First-principles data

[r2SCAN meta-GGA] Ce2Co3Ga5 (space group Ibam), (101) surface: workfunction = 3.61 eV
[r²SCANh] cubic zirconium oxide sulfide (remark: without LO-TO splitting): highest phonon wavenumber at q = 0 (without LO–TO splitting) = 587 cm⁻¹
[r2SCAN meta-GGA] Ho₂RuZn₃(02-21) surface (space group R-3m): workfunction = 3.42 eV
[r2SCAN meta-GGA] BiNb₂O₆F(0 1 0) surface (space group Imma) (remark: perhaps lowered by a distortion): E_surf = 0.56 J m⁻²
[r²SCAN+rVV10] NaLaSe₄ (space group P4/nbm): E_form = -1.35 eV atom⁻¹
[r²SCAN+rVV10] TlCoTe₂ (space group P-3m1): shear modulus G = 26 GPa, E = 68 GPa
[r²SCAN+rVV10, harmonic] La₄ZnTe₃ (space group Cmmm): 1D u_rms(Zn) at 298 K (r2SCAN) = 0.116 Å
[r2SCAN meta-GGA] La₃Pd₄Zn₇ (space group C2/m): net magnetic moment μ = 0.00 μB per atom